PBEsol on rescaled r²SCAN geometries predicts that a free-standing 0.43 nm diameter [110] nanowire of Mo3Si (Pm-3n) (7 atoms per repeat, as Mo5Si2) (remark: this method missed its lab check on elements' work functions; counted from a Fermi level inside its gap) has a work function Φ of 3.83 eV.